Calculated properties

- RbIn4 (space group I4/mmm): r2SCAN+rVV10, from the Fermi surface mean plasma frequency 4.52 eV
- Fe2 Ge2 Ru1 Tc3 (space group P-4m2, No. 115): r2SCAN, from the Fermi surface mean plasma frequency 4.23 eV